Calculated properties

cuprite (Cu2O), pair made of zinc substituting for copper and a vacant oxygen site, ground-state structure at each charge state q
functional: HSE06
remark: the supercell may bias an open shell's anisotropy; not checked against measurements
algebraically smallest eigenvalue of P_ij, the elastic dipole tensor, in the 0 charge state (positive if the crystal expands): -10.3 eV
intermediate principal elastic dipole component, charge 0 (sign convention: positive = expansive): -10.1 eV
highest principal component of the elastic dipole tensor, P_max (charge state 0, positive for expansion of the host): -9.2 eV

amorphous InGaZnO_x (In/Ga/Zn molar ratio 3/1/2), In atom (with a share of the trapped electrons; neighbours O at 2.10, 2.20, 2.33 and 2.42 Å; nearest metal In at 2.78 Å; 1.88 Å from the defect) at an O vacancy (charge 0; the missing O was bonded to 3 In and 1 Ga; nearest metals In at 1.9 Å, In at 2.1 Å, In at 2.3 Å, Ga at 2.9 Å and Zn at 3.3 Å)
functional: HSE06 ΔSCF on r2SCAN geometries
remark: not checked against measurements; a learned potential made the glass
In 3d core-level shift (CLS) from the mean In binding energy in the pristine film: -0.30 eV

H interstitial close to the Si(001)/Si2N2O interface, 1.0 Å deep on the Si side of interface 1, 1 Si bonds for q = +1, 1 Si bonds for q = -1, E_F = E_VBM(Si), μ from H2 molecules
functional: r2SCAN
remark: one site in one model; its depth differs with its charge; not checked against measurements
defect formation energy E_f for q = -1: 1.81 eV

clean Rh(100) surface after uptake of 7.0 F atoms/nm², 1.15 nm² slab cell
functional: r2SCAN+rVV10
remark: its electronic state is in doubt
mean net atomic charge (Bader) of added F with 2 Rh neighbours: -0.58 e
⟨d(F–Rh)⟩ for added F bonded to 2 Rh: 2.047 Å